DFT results

r2SCAN+U predicts that Cs3NiO2(O2) (P-1, triclinic) has an E_form of -1.2 eV atom⁻¹.
r²SCAN predicts that KBaYF6 (F-43m, cubic) has an E_form of -3.9 eV atom⁻¹.
PBE predicts that LiPaO3 (I41/amd) has an E_form of -3.1 eV atom⁻¹.
r2SCAN+U predicts that Na2Mn9O18 (Pbam) has an E_form of -1.9 eV atom⁻¹.
r²SCAN predicts that Nb5Be2Si (I4/mcm) has an E_form of -0.4 eV atom⁻¹.
r2SCAN+rVV10 gives CsAgF3 (I4/mcm) an E_form of -2.1 eV atom⁻¹.
r2SCAN+U predicts that CaLaFeO4 (Aem2, orthorhombic) has an E_form of -2.9 eV atom⁻¹.
r2SCAN+rVV10 gives LiCoCl2 (R-3m, rhombohedral) an E_form of -1.2 eV atom⁻¹.
r²SCAN predicts that Ba2Zr2Fe2As4O (I4/mmm, tetragonal) has an E_form of -1.3 eV atom⁻¹.
PBE gives LaB3O6 (Cccm, orthorhombic) an E_form of -2.7 eV atom⁻¹.
r²SCAN gives Bi3O3(BO3) (R-3, rhombohedral) an E_form of -1.6 eV atom⁻¹.
r2SCAN+rVV10 predicts that Cs4K2Ni2O7 (P-1, triclinic) has an E_form of -1.3 eV atom⁻¹.
r²SCAN predicts that Cu2CdO4 (Fd-3m, cubic) has an E_form of -0.8 eV atom⁻¹.
r²SCAN predicts that PtTl2 (I4/mcm) has an E_form of -0.1 eV atom⁻¹.
PBE predicts that Ta3Al2 (P4/mbm, tetragonal) (non-spin-polarized) has an E_form of -0.2 eV atom⁻¹.
r2SCAN+U gives KCoF4 (C2/m, monoclinic) an E_form of -2.5 eV atom⁻¹.
r²SCAN predicts that Sr4MnO5 (R-3m) has an E_form of -2.7 eV atom⁻¹.
r²SCAN predicts that Sc4P (Pbcm, orthorhombic) has an E_form of -0.6 eV atom⁻¹.
r2SCAN+U predicts that NaScV3O5 (P2/m) has an E_form of -2.5 eV atom⁻¹.
r²SCAN predicts that Na3V2Te2O12 (P1, triclinic) has an E_form of -1.9 eV atom⁻¹.
r²SCAN predicts that Ga3O2 (P-3m1) has an E_form of -1.3 eV atom⁻¹.
r²SCAN predicts that LiZn2AlS4 (Pmn2_1, orthorhombic) has an E_form of -1.2 eV atom⁻¹.
Measurements on V3B2 (P4/mbm) find a formation enthalpy of -303.76 kJ/mol (298 K). PBE predicts that V3B2 (P4/mbm, tetragonal) has an E_form of -0.7 eV atom⁻¹.
r²SCAN predicts that Li2Dy2O(PO4)2 (I-42m, tetragonal) has an E_form of -3.0 eV atom⁻¹.
r2SCAN+U gives tetragonal perovskite BiCoO3 an E_form of -1.3 eV atom⁻¹.
PBE predicts that Cs2SnTe3 (Cmcm, orthorhombic) has an E_form of -0.7 eV atom⁻¹.
r2SCAN+rVV10 predicts that KCuO2 (Pmmm) has an E_form of -1.2 eV atom⁻¹.
r²SCAN gives RhH2 (P6_3mc, hexagonal) an E_form of 0.0 eV atom⁻¹.
r²SCAN gives Chevrel-phase GdMo6Se8 an E_form of -0.8 eV atom⁻¹.
r2SCAN+U gives Ra2PbCoO6 (I4/mmm, tetragonal) an E_form of -1.8 eV atom⁻¹.
r²SCAN gives PaRh2Ga (P6_3/mmc, hexagonal) an E_form of -0.9 eV atom⁻¹.
PBE predicts that Na4(N3)I3 (R-3m, rhombohedral) has an E_form of -0.8 eV atom⁻¹.